DFT results

At the HSE06 level, a Si atom (bonded to 3 O at 1.64 to 1.65 Å and 1 Si at 2.43 Å; 1.3 Å into the amorphous SiO2 from the interface) in a stack of SiO2 on Si(001) under 1.5% biaxial tension (remark: one small model of the interface) shows an IAO atomic charge of silicon in the electronic ground state of 1.49 e.